Calculated properties

crystal	space group	theory	result
LiSi2N3	Cmc21	DFT-HSE06	static dielectric constant ε0 8
CdCr4Se8	F-43m	DFT-r2SCAN	compression modulus 51 GPa
Ga₂SiTe	No. 122	DFT-HSE06	electron complexity factor (HSE06) 3.7; me* (HSE06, lightest direction) 0.31 mₑ; HSE06 electron effective mass along the heaviest direction 0.72 mₑ; minimum same-k energy spacing from the lowest conduction band to the next near the conduction band minimum in HSE06 0.00 eV; assured electron complexity factor (HSE06) 3.1; assured HSE06 electron DOS effective mass 0.64 mₑ
Ho₅SiSe₅	No. 12	isotropic Eliashberg theory in r²SCAN	Tc from the isotropic Eliashberg equations using r2SCAN with any SOC correction applied 0.0 K